Formula  Method  Result
Im-3m Ta(110) on P63/mmc Dy(10-11)  r2SCAN+rVV10  work of separation 3.07 J/m²; shortest distance across 3.00 Å; contact potential 1.67 eV
BAs(110)/KCl(100) stack  r2SCAN+rVV10  work of separation 0.186 J/m²; shortest distance across 3.51 Å; interface dipole 0.248 eV